Crystal  Symmetry  Case  Functional  Remark  Result
TiMo₃  Fm-3m, No. 225  -  RPA@PBEsol  doubtful: it includes the strain energy of another functional's geometry  formation energy -0.10 eV per atom
Hf₃Ti₂C₂N₃  R-3m, No. 166  -  DFT-r2SCAN  -  lattice constant a 3.161 Å; lattice constant c 38.56 Å
Y5Ir2Ga  Fmmm  La substituting for Y (3-fold site), 1 in 20  DFT-PBEsol  -  density of states within about 0.4 eV of the Fermi level 0.932 states/eV per atom
ZrPd2In  Fm-3m  (110) surface, 4.6 Å film  PET-OMAD-S (machine-learned potential)  -  surface energy 1.34 J/m²